DFT results

Crystal, Space group, System, Functional, Remark, Result
ZrCs2Se3, #63, calculated at 300 K, r²SCAN+rVV10, -, lattice thermal conductivity along the a axis 0.27 W m-1 K-1; lattice contribution to the b-axis thermal conductivity 0.35 W m-1 K-1; LTC along the c-axis 1.1 W m-1 K-1
MAB phase AlMn2B2, #65, calculated at 300 K, r2SCAN, "metallic, and in good metals electrons carry most of the heat; the lattice part leaves out scattering by electrons, so may be too high", lattice thermal conductivity along the a axis 43 W m-1 K-1; lattice contribution to the b-axis thermal conductivity 31 W m-1 K-1; LTC along the c-axis 31 W m-1 K-1
MgZn2WO6, R3, at 300 K, r2SCAN, -, lattice thermal conductivity along the a axis 2.7 W m-1 K-1; lattice contribution to the b-axis thermal conductivity 2.7 W m-1 K-1; LTC along the c-axis 2.6 W m-1 K-1
VCrMn2Se6, #146, calculated at 300 K, r2SCAN, "metallic, and in good metals electrons carry most of the heat; the lattice part leaves out scattering by electrons, so may be too high", κ_lat 4.8 W m-1 K-1; lattice thermal conductivity κ_pure of isotopically pure material 4.9 W m-1 K-1; lattice thermal conductivity at a crystallite size of 100 nm 3.2 W m-1 K-1; lattice thermal diffusivity (D_lat) 2.5 mm²/s; heat capacity at constant volume (C_v) 1.91 MJ/(m³ K); heat-capacity-weighted mean anharmonic linewidth relative to frequency (%) 1.2
Ba2AuAs, Fm-3m, at 300 K, r²SCAN+rVV10, -, κ_lat 1.0 W m-1 K-1; lattice thermal conductivity κ_pure of isotopically pure material 1.0 W m-1 K-1; lattice thermal conductivity at a crystallite size of 100 nm 0.86 W m-1 K-1; lattice thermal diffusivity (D_lat) 0.76 mm²/s; heat capacity at constant volume (C_v) 1.32 MJ/(m³ K); heat-capacity-weighted mean anharmonic linewidth relative to frequency (%) 3.8
K5La4Si4O16F, I-4, at 600 K, r2SCAN, -, κ_lat 1.2 W m-1 K-1; lattice thermal conductivity κ_pure of isotopically pure material 1.2 W m-1 K-1; lattice thermal conductivity at a crystallite size of 100 nm 1.1 W m-1 K-1; lattice thermal diffusivity (D_lat) 0.46 mm²/s; heat capacity at constant volume (C_v) 2.62 MJ/(m³ K); heat-capacity-weighted mean anharmonic linewidth relative to frequency (%) 5.4
MoMg3N4, #12, calculated at 300 K, r2SCAN, -, κ_lat 18 W m-1 K-1; lattice thermal conductivity κ_pure of isotopically pure material 19 W m-1 K-1; lattice thermal conductivity at a crystallite size of 100 nm 8.8 W m-1 K-1; lattice thermal diffusivity (D_lat) 7.5 mm²/s; heat capacity at constant volume (C_v) 2.43 MJ/(m³ K); heat-capacity-weighted mean anharmonic linewidth relative to frequency (%) 1.2
SrRu2O6, P-31m, at 600 K, r2SCAN, -, κ_lat 3.5 W m-1 K-1; lattice thermal conductivity κ_pure of isotopically pure material 3.5 W m-1 K-1; lattice thermal conductivity at a crystallite size of 100 nm 3.0 W m-1 K-1; lattice thermal diffusivity (D_lat) 1.3 mm²/s; heat capacity at constant volume (C_v) 2.79 MJ/(m³ K); heat-capacity-weighted mean anharmonic linewidth relative to frequency (%) 2.9
ZnGaAlO4, Imma, at 300 K, r2SCAN, -, lattice thermal conductivity along the a axis 24 W m-1 K-1; lattice contribution to the b-axis thermal conductivity 24 W m-1 K-1; LTC along the c-axis 23 W m-1 K-1
Sc2S3, #148, calculated at 300 K, r2SCAN, -, lattice thermal conductivity along the a axis 6.5 W m-1 K-1; lattice contribution to the b-axis thermal conductivity 6.5 W m-1 K-1; LTC along the c-axis 4.3 W m-1 K-1
GaSiSe, R-3m, at 600 K, r²SCAN+rVV10, -, κ_lat 11 W m-1 K-1; lattice thermal conductivity κ_pure of isotopically pure material 12 W m-1 K-1; lattice thermal conductivity at a crystallite size of 100 nm 6.6 W m-1 K-1; lattice thermal diffusivity (D_lat) 6.4 mm²/s; heat capacity at constant volume (C_v) 1.73 MJ/(m³ K); heat-capacity-weighted mean anharmonic linewidth relative to frequency (%) 1.5
SrZn2Ti2O7, Imm2, at 300 K, r2SCAN, -, lattice thermal conductivity along the a axis 6.9 W m-1 K-1; lattice contribution to the b-axis thermal conductivity 5.0 W m-1 K-1; LTC along the c-axis 5.2 W m-1 K-1